DFT results

r²SCAN gives TlVO2(SO4)·3H2O (P21) a shear modulus μ of 18.2 GPa, a modulus of elasticity of 46.7 GPa, a Poisson's ratio σ of 0.29, a density of 3.74 g/cm³, a bulk modulus B of 32.7 GPa and an A_U of 1.8.
r²SCAN gives NbNiAs2 (Pnma) a ρλ product along the least favorable axis of 30.7 ×10⁻¹⁶ Ω m².
r²SCAN gives V2MoPt (P4/mmm) an imaginary dielectric function ε_2 (interband only) at 0.5 eV of 119, an imaginary dielectric function ε_2 (interband only) at 0.75 eV of 66, an imaginary dielectric function ε_2 (interband only) at 1 eV of 45, an imaginary dielectric function ε_2 (interband only) at 1.25 eV of 63, an imaginary dielectric function ε_2 (interband only) at 1.5 eV of 51 and an imaginary dielectric function ε_2 (interband only) at 2 eV of 34.
r²SCAN+rVV10 gives Ba3Tl4Sb4 (Immm) an absorption cross section per unit volume of a small sphere in water from 400 to 700 nm of 13 μm²/μm³ and an absorption cross section per unit volume of a small sphere in water from 700 to 1350 nm of 5.1 μm²/μm³.